Simulation summary

Q: What does r2SCAN give for CuMoO₄-III (space group #2)?
A: The calculated least direct gap is 1.32 eV.

Task: estimate the r²SCAN+rVV10 result for Li₂OsO₅ (space group #5).
Answer: calculated least direct gap 2.04 eV

Q: What does vdW-DF3-opt2 give for PdS₆Cl₂ (space group #166) (spin polarisation off)?
A: The calculated least direct gap is 0.85 eV.

Q: What does HSE06+D3 give for ScOCl (space group #129)?
A: The calculated least direct gap is 5.82 eV, the density is 3.46 g/cm³ and the energy above competing phases is 95 meV/atom.